Calculations on Al(OH)$_{2}$Cl·2H$_{2}$O (C2/c, #15) with r2SCAN+rVV10 yield a pressure coefficient of the band gap dE_g/dP of 15.8 meV/GPa, a theoretical change in band gap per unit volumetric strain of -0.52 eV, a theoretical derivative of the smallest direct gap with respect to ln V of -1.29 eV and a hydrostatic bulk modulus of 32.8 GPa.
Calculations on C$_{2}$H$_{5}$LiS (P2$_{1}$/c, #14) with r2SCAN+rVV10 yield a pressure coefficient of the band gap dE_g/dP of 27.5 meV/GPa, a theoretical change in band gap per unit volumetric strain of -0.28 eV, a theoretical derivative of the smallest direct gap with respect to ln V of -1.60 eV and a hydrostatic bulk modulus of 10.1 GPa.